DFT results

a single Ru adatom on Ru(0001) with a 3:1 Ru:Pt mixed surface layer was studied in RPBE (remark: not checked against measurements; the added element's arrangement is assumed), where its lowest-barrier direction's hop activation energy equals 1.003 eV.